Computed values

Crystal, Space group, Case, Functional, "Lower of the electron and hole barriers from GaAs (HSE06, most stable facet) [eV]"
perovskite YGaO3, Pnma, "(010) surface, against: GaAs", "band alignment (HSE06, as a correction to r²SCAN)", 1.97